When cubic GdO2 [Fm-3m, #225] is calculated with r²SCAN, the net spin moment is 2.0 μ_B/atom. We ran rev-vdW-DF2 on orthorhombic CrFI2 [Immm, #71] and found that its net spin moment is 0.8 μ_B/atom. When EuNi4Sb2 [P42/mnm] is calculated with GGA-PBEsol, the net spin moment is 1.0 μ_B/atom. We ran HSE06 on orthorhombic Fe5Co6Ga [Cmmm, #65] ([001]–[010] shear strain: +2.25%) and found that its net spin moment is 2.1 μ_B/atom. When hexagonal MoMnCo6 [P-6m2, #187] is calculated with r²SCAN+rVV10 (remark: doubtful), the net spin moment is 1.2 μ_B/atom. When orthorhombic Cu2FeGeSe4 [Pmn21, #31] is calculated with GAM (remark: not the ground state), the net spin moment is 0.5 μ_B/atom. When hexagonal FeGa2Al6 [P-62m, #189] is calculated with mBEEF, the net spin moment is 0.1 μ_B/atom. We ran PBEsol+U+SOC on tetragonal BeMnS2 [I-42d, #122] and found that its net spin moment is 0.0 μ_B/atom. When Hf4MnCu [P4/mmm] (+0.5% uniaxial strain along [100]) is calculated with r²SCAN, the net spin moment is 0.4 μ_B/atom. We ran r²SCAN on cubic CmPd3 [Pm-3m, #221] (ε = +3% along [110], all other strain components zero) and found that its net spin moment is 0.0 μ_B/atom. We ran r²SCAN on trigonal Hf2Nb3CrN6 [P3m1, #156] and found that its net spin moment is 0.2 μ_B/atom. We ran GGA-PBEsol on rhombohedral Co2Pt2Rh3 [R3m, #160] and found that its net spin moment is 0.6 μ_B/atom. We ran r²SCAN on monoclinic IrCo2Ni8 [C2/m, #12] (-3% uniaxial strain parallel to [010]) and found that its net spin moment is 0.9 μ_B/atom. We ran TM on hexagonal iron monostannide [P6/mmm, #191] and found that its net spin moment is 1.0 μ_B/atom. We ran HSE06 on monoclinic WTi2O6 [C2, #5] and found that its net spin moment is 0.2 μ_B/atom. We ran GGA-PBEsol on tetragonal CoAu2Pd [P4/mmm, #123] and found that its net spin moment is 0.5 μ_B/atom. When tetragonal TiMnCo6 [P4/mmm, #123] is calculated with GGA-PBEsol, the net spin moment is 0.0 μ_B/atom. When MnTe2 [R-3m] (-2.4% biaxial strain in the (0001) plane, other dimensions held) is calculated with rMS-RPBEl, the net spin moment is 1.0 μ_B/atom. We ran GGA-PBEsol on trigonal Co2PtNi3 [P3m1, #156] and found that its net spin moment is 0.9 μ_B/atom. We ran GGA-PBEsol on tetragonal Mn3Pd3Pt2Ni2 [P4mm, #99] and found that its net spin moment is 1.3 μ_B/atom. When monoclinic Fe3CoMn2 [C2/m, #12] (under biaxial strain of +1.6% in the (001) plane) is calculated with OFR2 (remark: doubtful), the net spin moment is 0.2 μ_B/atom. We ran SOGGA11 on Zr2FeIn3 [P63/mmc] (on the lattice of Zr2FeAl3) and found that its net spin moment is 0.1 μ_B/atom. When monoclinic Co2Pd2Ni3 [Cm, #8] is calculated with BEEF-vdW, the net spin moment is 0.9 μ_B/atom. We ran r²SCAN on orthorhombic TiTaCr2N4 [Pmm2, #25] (external pressure of 4.5 GPa) (remark: doubtful) and found that its net spin moment is 0.5 μ_B/atom. We ran GGA-PBEsol on hexagonal LuFeSi [P-62m, #189] and found that its net spin moment is 0.5 μ_B/atom. We ran GGA-PBEsol on tetragonal CuC4N6 [P42/mnm, #136] and found that its net spin moment is 0.1 μ_B/atom. When rhombohedral Co4NiVS8 [R3m, #160] (+3% biaxial (0001) strain at constant perpendicular cell length) is calculated with r²SCAN, the net spin moment is 0.2 μ_B/atom. We ran r²SCAN on rhombohedral Ba4ZrTaRu2O12 [R-3m, #166] (+1% biaxial (0001) strain at constant perpendicular cell length) and found that its net spin moment is 0.1 μ_B/atom. We ran GGA-PBEsol on orthorhombic Cr3Fe [Cmcm, #63] (under biaxial strain of -0.8% in the (001) plane) and found that its net spin moment is 0.4 μ_B/atom. We ran PBEsol+SOC on L12 Fe3Ga [Pm-3m, #221] (collinear up-up-down state) and found that its net spin moment is 0.5 μ_B/atom. We ran PBEsol+SOC on rhombohedral Ba2MnGa2O6 [R-3m, #166] (external pressure of 5 GPa) and found that its net spin moment is 0.3 μ_B/atom. When tetragonal Ni3Pt4Cu [P4/mmm, #123] (external pressure of 10 GPa) is calculated with r²SCAN, the net spin moment is 0.5 μ_B/atom.